rev-vdW-DF2 on r²SCAN+rVV10 geometries run on Y2Si2O7 glass, one H2 molecule, at one cell's bottleneck, in a ring of 3 Y, 1 Si and 4 O atoms, centred 1.6 Å from the nearest atom of the undisturbed glass, closest contact H to O 1.75 Å (remark: not checked against measurements; a learned potential made the glass; a lower path may be missing) finished: activation energy for permeation, from the gas phase to the top of the easiest path through the glass = 1.45 eV, E_a for diffusion (highest transition state on the easiest route through the glass vs. the most stable site) = 1.60 eV